Calculated properties

An O atom (bonded to 1 In and 2 Ga; 3.35 Å from the defect) at an O vacancy holding one H (charge +1; as H on metal; the missing O was bonded to 1 In, 1 Ga and 2 Zn; nearest metals Ga at 1.9 Å, In at 2.3 Å, Zn at 2.6 Å, Zn at 3.1 Å and In at 3.6 Å) in am-InGaZnO4 was studied in LAK on r2SCAN geometries (remark: such values missed their lab check; a learned potential made the glass; includes a lasting rearrangement of the glass), where its electric quadrupole coupling constant C_Q of the O-17 nucleus equals 3.82 MHz.